Within r²SCAN on HSE06 geometries, Al_Si–C_i in silicon-I (charge 0, spin 1/2, about C2v symmetry, nucleus: Si with 4 Si at 2.36 to 2.37 Å, 4.95 Å from the atom with the most spin, mean of 4 alike) (remark: the isotropic part lacks core polarization) is found to have an isotropic ²⁹Si hyperfine coupling a of -5.47 MHz and an axial ²⁹Si hyperfine coupling b (A∥ = a + 2b) of -0.25 MHz.